Computed values

Compound; Symmetry; Case; Functional; Remark; Result
TaAl2; P6/mmm; on the lattice of ZrAl2; SevenNet-l3i5 (machine-learned potential); -; lowest optical-branch frequency at the BZ center (negative for an imaginary mode) 66.95 1/cm
Ti₄Zn intermetallic; I4/mmm, No. 139; -1.2% biaxial strain in the (100) plane; AM05; -; "electronic density of states near the Fermi level (within about 0.2 eV) 1.150 states/eV per atom; E_strained − E_unstrained 2.742 meV/atom; average in-plane stress (tensile positive) -2.422 GPa"
TlCdP₃O₆; R3, No. 146; -; MGGAC; doubtful; reciprocal of the direction-averaged inverse hole effective mass 1.789 m_e
B₅N₂P₂As; I4̄m2, No. 119; -; GFN1-xTB (tight binding); -; average volume per atom 10 A^3/atom
TiMoCu intermetallic; P4/nmm, No. 129; +1.5% biaxial strain in the (100) plane, other dimensions held; AM05; -; electronic density of states near the Fermi level (within about 0.2 eV) 0.555 states/eV per atom
barium strontium titanium telluride BaSrTiTe₄; P2₁/m, No. 11; -; r²SCAN; -; effective mass of electrons 1.44 m_e
Mg2Si2PSbAs2; C2; -; GGA-PBEsol; without LO-TO splitting; highest Γ-point phonon frequency 452 1/cm
Hg2Zn3Se4Te; R3m; +0.5% biaxial strain in the (0001) plane; GGA-PBEsol; without LO-TO splitting; highest Γ-point phonon frequency 224 1/cm
MnFePt₄Ni₄ intermetallic; P2/m, No. 10; -; GGA-PBEsol; not the ground state; bulk modulus B 220 GPa
Cu₃N (copper(I) nitride); P6₃22, No. 182; on the lattice of Ni3N; HSE; -; electronic density of states near the Fermi level (within about 0.2 eV) 0.165 states/eV per atom
lanthanum gold silicide La₂AuSi; Amm2, No. 38; -; HISS+SOC; -; calculated band-gap energy 0.0 eV
magnesium zinc oxide Mg₂ZnO₃; P4/nmm, No. 129; +3% uniaxial strain along [100]; AM05; -; calculated band-gap energy 2.4 eV
Ba2LuSbO6; R-3m; on the lattice of Ba2LuBiO6; GGA-PBEsol; -; static dielectric constant κ 34
Ba2Sb2Se5; P21/c; -; r2SCAN+D3(BJ); doubtful: it includes the strain energy of another functional's geometry; E_form -1.2 eV atom⁻¹
sodium indium gallium iodide NaIn₂GaI₄; P2/m, No. 10; -0.75% uniaxial strain along [001]; HSE; -; calculated band-gap energy 1.9 eV
magnesium zinc oxide MgZn₆O₇; Imm2, No. 44; -; GGA-PBEsol; -; E_form -1.6 eV atom⁻¹
Ti3FeRh2; P4/mmm; on the lattice of Zr3FeRh2; PBEsol+SOC; -; calculated band-gap energy 0.0 eV
BiSb₃Te₆; Pm, No. 6; -; r2SCAN+D4; -; E_form -0.2 eV atom⁻¹
magnesium nickel oxide MgNiO₂; Pmmm, No. 47; -4.5% uniaxial strain along [001]; r2SCAN+SOC; -; "maximum local spin moment 1.532 Bohr magnetons; largest single-atom μ_orb (magnitude) 0.075 Bohr magnetons"
Ga2AlPAs2; I-4m2; -; r²SCAN; without LO-TO splitting; highest Γ-point phonon frequency 396 1/cm
Co₂Fe intermetallic; C2/c, No. 15; +2.4% uniaxial strain along [010], other dimensions held; PBEsol+DMFT; -; "maximum long-time d-shell magnetic moment in the paramagnetic phase 1.493 Bohr magnetons; max. d-shell μ_inst 2.272 Bohr magnetons; QP mass enhancement 2.408"
GeHf₂SiSb₂; P4̄m2, No. 115; on the lattice of GeNb2SiSb2; r²SCAN; -; "electronic density of states near the Fermi level (within about 0.2 eV) 0.288 states/eV per atom; orientationally averaged unscreened plasma frequency 4.739 eV; basal-plane Drude plasma energy ħω_p 5.452 eV; Drude plasma frequency for light polarized along c 2.816 eV; ⟨ρλ⟩ (orientational average) 17.12 10⁻¹⁶ Ω m²; basal-plane ρλ 12.95 10⁻¹⁶ Ω m²"
SnC (tin carbide); P4₂/mnm, No. 136; -; r²SCAN; -; "lowest optical-branch frequency at the BZ center (negative for an imaginary mode) 51.65 1/cm; directionally averaged lattice thermal conductivity κL at 300 K 121.7 W/m-K; lattice thermal conductivity perpendicular to the c axis at 300 K 108.3 W/m-K; lattice thermal conductivity κL along c at 300 K 148.6 W/m-K; Tr(κL)/3 at 300 K with zero isotopic mass variance 159.4 W/m-K"
lanthanum cobalt gallium boride LaCo₂Ga₂B; P4/mmm, No. 123; -; HSE; without LO-TO splitting; highest Γ-point phonon frequency 507 1/cm